Computed values

* Eu1 Se2 (space group #140): the free ion's multiplets effective paramagnetic moment μ_eff of the isolated f-electron ion at 300 K 7.9 Bohr magnetons
* Si2 Sm4 Tl3 (space group #65): the free ion's multiplets effective paramagnetic moment μ_eff of the isolated f-electron ion at 300 K 1.6 Bohr magnetons